First-principles data

1. scandium-doped Hf0.5Zr0.5O2 in the polar Pca2_1 phase, Sc on 12.5% of cation sites with compensating V_O on 3.12% of O sites, zero pressure, single Hf14Zr14Sc4O62 SQS realization, uniform (no nucleation or domain walls) switching through the tetragonal phase: r2SCAN+rVV10 transition-state volume per cation 33.29 Å3, computed band-gap energy (at the transition state) 4.3 eV
2. wurtzite AlN with 33.3% Y on the cation sublattice, (0001) film, -1% epitaxial strain, one Al32Y16N48 SQS supercell: r2SCAN+rVV10 volume per cation site 24.82 Å3, lattice parameter ratio c/a 1.577, ⟨u⟩ 0.3880, in-plane film stress, averaged over the two in-plane directions (tensile > 0) -2.6 GPa
3. layered hexagonal (held flat) GaN with Ca on 16.7% of the cation sites and Hf on 16.7% of the cation sites, stress-free, one quasi-random Ga32Ca8Hf8N48 cell: r2SCAN+rVV10 volume per cation site 24.68 Å3, lattice parameter ratio c/a 1.333
4. wurtzite AlN doped with 50% Sc on the cation sites, with the dopants aligned in continuous columns along the c axis, Al24Sc24N48 periodic cell, no epitaxial constraint, relaxed lattice: r2SCAN+rVV10 volume per cation site 24.01 Å3, lattice parameter ratio c/a 1.454, ⟨u⟩ 0.4129
5. GaN with 8.33% cation-site Sc doping in the layered-hexagonal (h-BN-type) phase, layers held planar, in-plane lattice fixed to that of wurtzite (0001) at -1% biaxial strain, one Ga44Sc4N48 special quasirandom structure: r2SCAN+rVV10 volume per cation site 22.46 Å3, lattice parameter ratio c/a 1.623, in-plane film stress, averaged over the two in-plane directions (tensile > 0) -24.5 GPa
6. tetragonal (P42/nmc) Hf0.5Zr0.5O2 with Gd on 6.25% of the cation sites and compensating vacancies on 1.56% of the O sites, clamped to the polar phase's (111) plane at +1% biaxial strain, in its own lowest orientation, one quasi-random Hf15Zr15Gd2O63 cell: r2SCAN+rVV10 (remark: the tetragonal cell is distorted, and is tetragonal only on average) volume per cation site 34.00 Å3, in-plane film stress, averaged over the two in-plane directions (tensile > 0) 1.6 GPa
7. layered hexagonal (held flat) AlN with Ca on 4.17% of the cation sites and V on 2.08% of the cation sites, stress-free, one quasi-random Al45Ca2VN48 cell: r2SCAN+rVV10 volume per cation site 19.92 Å3, lattice parameter ratio c/a 1.258
8. Zn and Ti co-doped wurtzite GaN (25% and 25% of cation sites, respectively), zero stress, one Ga24Zn12Ti12N48 SQS supercell, best unconstrained minimum-energy path found for switching 48 f.u.: r2SCAN+rVV10 transition-state volume per cation 23.81 Å3, saddle-point c/a ratio 1.619, computed band-gap energy (at the transition state) 1.5 eV
9. polar orthorhombic (Pca21) Hf0.5Zr0.5O2 with Mn on 3.12% of the cation sites and compensating vacancies on 1.56% of the O sites, stress-free, one quasi-random Zr16Hf15MnO63 cell, uniform polarization reversal with oxygen crossing the cation planes, through Pbcm: r2SCAN+rVV10 transition-state volume per cation 32.79 Å3, computed band-gap energy (at the transition state) 2.2 eV
10. Hf0.5Zr0.5O2:Al (6.25 cat%) in the monoclinic P21/c phase with compensating V_O on 1.56% of sites, lattice-matched to the polar phase's (001) plane under 0% biaxial strain, own minimum-energy orientation, cation disorder from a single Hf15Zr15Al2O63 SQS: r2SCAN+rVV10 volume per cation site 34.18 Å3, in-plane film stress, averaged over the two in-plane directions (tensile > 0) -0.2 GPa
11. wurtzite GaN with 50% Sc on the cation sublattice, (0001) epitaxial film, biaxial strain of +2%, alloy modelled by one Ga24Sc24N48 SQS, spatially uniform P reversal passing through hexagonal BN-like layers: r2SCAN+rVV10 transition-state volume per cation 23.70 Å3, saddle-point c/a ratio 1.332, computed band-gap energy (at the transition state) 1.7 eV
12. non-polar orthorhombic (Pbcn) HfO2 with W on 6.25% of the cation sites and compensating vacancies on 3.12% of the cation sites, stress-free, one quasi-random Hf29W2O64 cell: r2SCAN+rVV10 volume per cation site 35.56 Å3
13. HfO2:Ce (Pca2₁, Ce on 6.25% of cation sites), ε = +1% (biaxial), (111) film, Hf30Ce2O64 SQS supercell, uniform P reversal, oxygen moving across the cation planes via a Pbcm structure: r2SCAN+rVV10 transition-state volume per cation 33.39 Å3, computed band-gap energy (at the transition state) 2.3 eV
14. ZrO2:Ti (Pca2₁, Ti on 6.25% of cation sites), +1% biaxially strained (111) film, disorder represented by a single Zr30Ti2O64 SQS, concerted polarization flip, polar and spacer layers exchanging roles: r2SCAN+rVV10 transition-state volume per cation 33.94 Å3, computed band-gap energy (at the transition state) 3.6 eV
15. polar orthorhombic (Pca2_1) HfO2, La on 6.25% of cation sites, Y on 6.25% of cation sites, compensating O vacancies on 3.12% of O sites, zero stress, one Hf28La2Y2O62 SQS supercell, best unconstrained minimum-energy path found for switching 32 f.u.: r2SCAN+rVV10 transition-state volume per cation 34.04 Å3, computed band-gap energy (at the transition state) 4.4 eV
16. polar orthorhombic (Pca2_1) Hf0.5Zr0.5O2, Gd on 6.25% of cation sites, Sc on 6.25% of cation sites, compensating O vacancies on 3.12% of O sites, no applied stress, Hf14Zr14Gd2Sc2O62 quasirandom supercell (one configuration), homogeneous reversal via polar-spacer layer interchange: r2SCAN+rVV10 (remark: the polar phase is strongly distorted; 4f levels left out) transition-state volume per cation 33.96 Å3, computed band-gap energy (at the transition state) 4.3 eV
17. wurtzite Al0.75Sc0.25N with substitutional Zn (4.17% of cations) and substitutional O (4.17% of anions), zero stress, single Al34Sc12Zn2N46O2 SQS, homogeneous polarization switching via the nonpolar h-BN-like phase: r2SCAN+rVV10 transition-state volume per cation 21.45 Å3, saddle-point c/a ratio 1.284, computed band-gap energy (at the transition state) 2.2 eV
18. Hf0.5Zr0.5O2 (Pca2₁), (001) film, -2% epitaxial strain, one Hf16Zr16O64 SQS supercell: r2SCAN+rVV10 volume per cation site 32.60 Å3, average anion off-centering along the polar direction, relative to the fluorite sites 0.303 Å, in-plane film stress, averaged over the two in-plane directions (tensile > 0) -10.3 GPa
19. polar orthorhombic (Pca21) ZrO2 with Y on 12.5% of the cation sites, Ti on 6.25% of the cation sites and compensating vacancies on 3.12% of the O sites, stress-free, one quasi-random Zr26Y4Ti2O62 cell: r2SCAN+rVV10 (remark: the polar phase is strongly distorted) volume per cation site 34.11 Å3, average anion off-centering along the polar direction, relative to the fluorite sites 0.208 Å
20. O-deficient t-ZrO2 (P42/nmc) with 3.12% of O sites vacant and uncompensated, Zr32O62 periodic cell, no epitaxial constraint, relaxed lattice: r2SCAN+rVV10 volume per cation site 33.44 Å3
21. zb-AlN:Ge with Ge on 18.8% of cation sites and compensating cation vacancies on 6.25%, σ = 0, single SQS configuration, Al36Ge9N48: r2SCAN+rVV10 volume per cation site 21.01 Å3
22. polar orthorhombic (Pca2_1) ZrO2, Gd on 3.12% of cation sites, Sc on 3.12% of cation sites, compensating O vacancies on 1.56% of O sites, zero pressure, single Zr30GdScO63 SQS realization, uniform (no nucleation or domain walls) switching through the tetragonal phase: r2SCAN+rVV10 (remark: 4f levels left out) transition-state volume per cation 34.12 Å3, computed band-gap energy (at the transition state) 4.1 eV
23. wurtzite-structure Al0.67Sc0.33N with 12.5% cation-site occupancy by hafnium and 4.17% charge-compensating metal-site vacancies, σ = 0, single SQS configuration, Al24Sc16Hf6N48: r2SCAN+rVV10 volume per cation site 23.76 Å3, lattice parameter ratio c/a 1.413, ⟨u⟩ 0.4282
24. zinc blende AlN with Sc on 27.1% of the cation sites, stress-free, one quasi-random Al35Sc13N48 cell: r2SCAN+rVV10 volume per cation site 22.78 Å3
25. antipolar orthorhombic (Pbca) ZrO2 with Mg on 3.12% of the cation sites and compensating vacancies on 1.56% of the O sites, clamped to the polar phase's (111) plane at +2% biaxial strain, in its own lowest orientation, one quasi-random Zr31MgO63 cell: r2SCAN+rVV10 volume per cation site 34.58 Å3, in-plane film stress, averaged over the two in-plane directions (tensile > 0) 8.0 GPa
26. layered hexagonal (held flat) Al0.75Sc0.25N with B on 2.08% of the cation sites, stress-free, one quasi-random Al35Sc12BN48 cell: r2SCAN+rVV10 volume per cation site 21.07 Å3, lattice parameter ratio c/a 1.270
27. wurtzite GaN with Y on 8.33% of the cation sites, (0001) film at -1% biaxial strain, one quasi-random Ga44Y4N48 cell: r2SCAN+rVV10 volume per cation site 23.25 Å3, lattice parameter ratio c/a 1.639, ⟨u⟩ 0.3763, in-plane film stress, averaged over the two in-plane directions (tensile > 0) -4.0 GPa
28. Mg and Si co-doped wurtzite AlN (8.33% and 8.33% of cation sites, respectively), (0001) film, -3% epitaxial strain, one Al40Mg4Si4N48 SQS supercell: r2SCAN+rVV10 volume per cation site 19.95 Å3, lattice parameter ratio c/a 1.679, ⟨u⟩ 0.3734, in-plane film stress, averaged over the two in-plane directions (tensile > 0) -15.8 GPa
29. HfO2:Y,Si (antipolar Pbca, Y = 12.5% of cations, Si = 6.25% of cations, compensating V_O = 3.12% of O sites), σ = 0, single SQS configuration, Hf26Y4Si2O62: r2SCAN+rVV10 volume per cation site 33.40 Å3
30. wurtzite Ga0.75Sc0.25N with 16.7% Al on the cation sublattice, zero stress, single Ga28Sc12Al8N48 SQS, homogeneous polarization switching via the nonpolar h-BN-like phase: r2SCAN+rVV10 transition-state volume per cation 22.62 Å3, saddle-point c/a ratio 1.317, computed band-gap energy (at the transition state) 2.2 eV
31. yttrium-doped Hf0.5Zr0.5O2 in the polar Pca2_1 phase, Y on 6.25% of cation sites with compensating V_O on 1.56% of O sites, lattice-matched to the polar phase's (001) plane under -3% biaxial strain, own minimum-energy orientation, cation disorder from a single Hf15Zr15Y2O63 SQS: r2SCAN+rVV10 volume per cation site 33.31 Å3, in-plane film stress, averaged over the two in-plane directions (tensile > 0) -5.2 GPa
32. wurtzite GaN with Hf on 18.8% of the cation sites and compensating vacancies on 6.25% of the cation sites, stress-free, one quasi-random Ga36Hf9N48 cell: r2SCAN+rVV10 volume per cation site 23.74 Å3, lattice parameter ratio c/a 1.580, ⟨u⟩ 0.3948